First-principles data

[harmonic transition-state theory on rev-vdW-DF2] CH3C(C)O* → CH3CC* + O* on the Si-terminated MnP-type RhSi(011) surface (b < a < c setting) with 15.2 Si nm⁻² preadsorbed, in-plane cell area 1.58 nm² (remark: this method missed its lab check on clean surfaces' barriers; the surface itself rearranges; the barrier may be too high, as the path starts above the reactants' lowest state): lg(k_fwd/s⁻¹) at 200 °C = 0.0, lg(k_fwd/s⁻¹) at 300 °C = 2.2, lg(k_fwd/s⁻¹) at 400 °C = 3.7
[harmonic transition-state theory on optB88-vdW//rev-vdW-DF2] reaction Rh(CH2CHCHCH2)(Cp)* → Rh(cyclo[CCHCHCHCH])(CH2CHCHCH2)* + H* on Rh(100) (remark: the same calculation in rev-vdW-DF2 missed its lab check on barriers; an adsorbate's ring lies on the surface, and has nearly left its metal; it probably has a faster way to split): lg(k_fwd/s⁻¹) at 200 °C = 8.1, lg(k_fwd/s⁻¹) at 300 °C = 8.9, lg(k_fwd/s⁻¹) at 400 °C = 9.5, log10 of the site-normalized backward rate constant in s⁻¹ at unit coverages, 300 °C = 1.7
[harmonic transition-state theory on rev-vdW-DF2] the reaction Ir(MeCp)(chd)* → Ir(chd)* + (MeCp)* on Ir(100), chd: 1,3-cyclohexadiene (remark: this method missed its lab check on barriers; an adsorbate's ring lies on the surface, and has nearly left its metal): lg(k_fwd/s⁻¹) at 200 °C = 6.4, lg(k_fwd/s⁻¹) at 300 °C = 7.7, lg(k_fwd/s⁻¹) at 400 °C = 8.5
[harmonic transition-state theory on RPBE//rev-vdW-DF2] AlH3–N(CH3)3 bond cleavage in adsorbed AlH3(N(CH3)3) on Mo(110) precovered by 10.7 O/nm², giving AlH3* + N(CH3)3*, in-plane cell area 1.12 nm² (remark: the layer rearranges into a higher form than its reference, and a lower one may exist; an adsorbed state may be short-lived; it may split as it lands; the layer has a lower arrangement that the search missed; only an estimate, as no saddle converged; may be too fast, as any rise to the separated fragments isn't counted; further bonds break past the saddle): lg(k_fwd/s⁻¹) at 200 °C = 6.2, lg(k_fwd/s⁻¹) at 300 °C = 7.7, lg(k_fwd/s⁻¹) at 400 °C = 8.7
[harmonic transition-state theory on RPBE//rev-vdW-DF2] reaction AlF* + H* → Al* + HF* on Al-terminated D023-ZrAl3(110) (remark: a lower path, on which other bonds change too, may exist): log10(kf/s⁻¹) at 200 °C, per site at unit coverages = -8.9, log10(kf/s⁻¹) at 300 °C, per site at unit coverages = -5.0, log10(kf/s⁻¹) at 400 °C, per site at unit coverages = -2.3, log10 of the site-normalized backward rate constant in s⁻¹ at unit coverages, 300 °C = 8.5
[harmonic transition-state theory on r2SCAN+rVV10//rev-vdW-DF2] SiF2N(CH3)2* dissociation to N(CH3)2* and SiF2* on the Si termination of ZrSi2(021) (c < a < b setting) (remark: the same calculation in rev-vdW-DF2 missed its lab check on barriers): lg(k_fwd/s⁻¹) at 200 °C = 3.7, lg(k_fwd/s⁻¹) at 300 °C = 5.2, lg(k_fwd/s⁻¹) at 400 °C = 6.3, log10 of the site-normalized backward rate constant in s⁻¹ at unit coverages, 300 °C = 2.3
[harmonic transition-state theory on r2SCAN+rVV10//rev-vdW-DF2] reaction TaCp2* → Ta(cyclo[CCHCHCHCH])(Cp)* + H* on N-terminated ε-TaN(10-11) (remark: the same calculation in rev-vdW-DF2 missed its lab check on barriers; the barrier may be too low, as DFT didn't follow the whole path; the barrier may be far too high, as the path may not begin at the reactant's lowest pose): lg(k_fwd/s⁻¹) at 200 °C = 10.1, lg(k_fwd/s⁻¹) at 300 °C = 10.8, lg(k_fwd/s⁻¹) at 400 °C = 11.3
[harmonic transition-state theory on rev-vdW-DF2] reaction Al(hfac)(CH3)* → Al(hfac)* + CH3* on Al/Cu-terminated θ-CuAl2(101), hfac: hexafluoroacetylacetonate (remark: this method missed its lab check on barriers): lg(k_fwd/s⁻¹) at 200 °C = 3.4, lg(k_fwd/s⁻¹) at 300 °C = 5.0, lg(k_fwd/s⁻¹) at 400 °C = 6.1, log10 of the site-normalized backward rate constant in s⁻¹ at unit coverages, 300 °C = 9.6
[harmonic transition-state theory on RPBE//rev-vdW-DF2] Ni(tmeda)Cl2* + Al* -> Ni(tmeda)Cl* + AlCl* on the (111) surface of nickel, tmeda: tetramethylethylenediamine (remark: no saddle was found on the path; further bonds break past the saddle): log10(kf/s⁻¹) at 200 °C, per site at unit coverages = 12.0, log10(kf/s⁻¹) at 300 °C, per site at unit coverages = 12.3, log10(kf/s⁻¹) at 400 °C, per site at unit coverages = 12.5, log10 of the site-normalized backward rate constant in s⁻¹ at unit coverages, 300 °C = -5.2
[harmonic transition-state theory on r2SCAN+rVV10//rev-vdW-DF2] CH2CCHCCH* → CH2CCHCC* + H* step on a η2-CuAl(001) slab with Al/Cu termination, Miller indices referred to axes b < c < a (remark: the same calculation in rev-vdW-DF2 missed its lab check on barriers): lg(k_fwd/s⁻¹) at 200 °C = 4.7, lg(k_fwd/s⁻¹) at 300 °C = 6.2, lg(k_fwd/s⁻¹) at 400 °C = 7.3, log10 of the site-normalized backward rate constant in s⁻¹ at unit coverages, 300 °C = 6.2, log10 γ at 300 °C, γ = reaction probability per gas-surface collision = 0.0
[harmonic transition-state theory on RPBE//rev-vdW-DF2] surface decomposition of CH3CHCH2* to CH3CHCH* + H* on the Al termination of Ni2Al3(10-11): lg(k_fwd/s⁻¹) at 200 °C = 0.9, lg(k_fwd/s⁻¹) at 300 °C = 3.1, lg(k_fwd/s⁻¹) at 400 °C = 4.7, log10 of the site-normalized backward rate constant in s⁻¹ at unit coverages, 300 °C = 7.0, log10 γ at 300 °C, γ = reaction probability per gas-surface collision = -6.4
[harmonic transition-state theory on r2SCAN+rVV10//rev-vdW-DF2] the reaction Pt(CH3)2(CO)2* → Pt(CH3)2(CO)* + CO* on Si-terminated PtSi(011) (axes b < a < c) precovered with 3.8 N(CH3)2 per nm², 1.58 nm² cell (remark: the same calculation in rev-vdW-DF2 missed its lab check on clean surfaces' barriers; may be too fast, as any rise to the separated fragments isn't counted): lg(k_fwd/s⁻¹) at 200 °C = 8.9, lg(k_fwd/s⁻¹) at 300 °C = 9.8, lg(k_fwd/s⁻¹) at 400 °C = 10.4, base-10 logarithm of the reaction probability per incident gas molecule at 300 °C, if not blocked by the layer = -0.2
[harmonic transition-state theory on rev-vdW-DF2] reaction Ru(C6H6)(chd)* → Ru(chd)* + C6H6* on Ru(10-15) precovered with 5.9 O per nm², 1.69 nm² cell, chd: 1,3-cyclohexadiene (remark: this method missed its lab check on clean surfaces' barriers; the layer rearranges into a higher form than its reference, and a lower one may exist; an adsorbate's ring lies on the surface, and has nearly left its metal; the search may have missed a lower arrangement of the layer; may be too fast, as any rise to the separated fragments isn't counted): lg(k_fwd/s⁻¹) at 200 °C = 9.7, lg(k_fwd/s⁻¹) at 300 °C = 10.3, lg(k_fwd/s⁻¹) at 400 °C = 10.7
[harmonic transition-state theory on RPBE//rev-vdW-DF2] surface reaction Si2Cl6* → SiCl2SiCl3* + Cl* on silicon-terminated C54-TiSi2(111) precovered with 8.8 chlorine atoms/nm², in-plane cell area 1.36 nm² (remark: the surface itself rearranges; the layer rearranges into a lower form than its reference; the layer has a lower arrangement that the search missed; counts from the reactant's rearranged layer; the search may have missed a lower arrangement of the layer; may include a further rebuilding of the surface; may be too fast, as any rise to the separated fragments isn't counted; the reactant is unbound in this method, so this means little): lg(k_fwd/s⁻¹) at 200 °C = -20.1, lg(k_fwd/s⁻¹) at 300 °C = -14.4, lg(k_fwd/s⁻¹) at 400 °C = -10.4
[harmonic transition-state theory on rev-vdW-DF2] H loss from SiH2I2* to give SiHI2* and H* on the Si-terminated (10-12) facet of NbSi2 already carrying 9.1 Cl adatoms per nm², in-plane cell area 1.53 nm² (remark: this method missed its lab check on clean surfaces' barriers; the surface itself rearranges; the layer rearranges into a lower form than its reference; it may split as it lands; the layer has a lower arrangement that the search missed; counts from the reactant's rearranged layer; the top may be too high, as its layer is in a higher form than the reactant's; the search may have missed a lower arrangement of the layer; may include a further rebuilding of the surface): lg(k_fwd/s⁻¹) at 200 °C = -5.8, lg(k_fwd/s⁻¹) at 300 °C = -2.5, lg(k_fwd/s⁻¹) at 400 °C = -0.1
[harmonic transition-state theory on rev-vdW-DF2] the reaction Mo(CH3C(CH2)(CH3)N)((CH3)3CN)(N(CH3)2)2* → Mo((CH3)3CN)(N(CH3)2)2* + CH3C(CH2)(CH3)N* on Si-terminated Mo5Si3(110) (remark: this method missed its lab check on barriers): lg(k_fwd/s⁻¹) at 200 °C = 2.6, lg(k_fwd/s⁻¹) at 300 °C = 4.9, lg(k_fwd/s⁻¹) at 400 °C = 6.5, log10 of the site-normalized backward rate constant in s⁻¹ at unit coverages, 300 °C = -6.9